crystal; system; functional; remark; quadrupole coupling C_Q of ¹⁷O [MHz]
low-density amorphous structure of InGaZnO4 at 5.53 grams per cubic centimetre; "O atom (bonded to 2 In and 1 Zn; 3.68 Å from the defect) at an O vacancy (charge 0; the missing O was bonded to 2 In and 1 Zn; nearest metals In at 1.6 Å, In at 1.9 Å, Zn at 3.4 Å, Zn at 3.4 Å and Zn at 3.5 Å)"; LAK on r2SCAN geometries; "such values missed their lab check; a learned potential made the glass"; 5.09